Computed values

Within HSE06+D3(BJ)//r2SCAN+rVV10, a single Ti adatom on uncoated InAs(110) (remark: the same calculation in r2SCAN+rVV10 missed its lab check on metal adatoms; the adatom is metastable, as it's lower once it enters or rearranges the surface; it lies within the top layers, so is no ordinary adatom; functionals disagree on its spin) is found to have an atomic adsorption energy with respect to the isolated atom (negative means binding) of -3.388 eV.
a single gold adatom on bare WC(0001) ending in W was studied in RPBE (remark: the same calculation in r2SCAN+rVV10 missed its lab check on metal adatoms), where its atomic adsorption energy with respect to the isolated atom (negative means binding) equals -3.031 eV.